Calculated properties

| Compound | Symmetry | System | Method | Remark | Result |
|---|---|---|---|---|---|
| HfO2 | P42/nmc | Cr on Hf's site, with the pure elements as reservoirs | rev-vdW-DF2 with HSE06 band edges | not checked against measurements | formation energy with Fermi level in mid gap 5.60 eV; most stable charge with Fermi level in mid gap -1 e |
| an O vacancy near the interface of SiO2 on the polar faces of Al0.25Ga0.75N | - | 1.0 Å into the amorphous SiO2 from interface 1, the metal face, (0001), of Al0.25Ga0.75N against SiO2, total charge 0, reaction: the O vacancy + H2 → 2 H on its cations | RPBE | one path at one site in one model; not checked against measurements | reverse barrier 1.24 eV |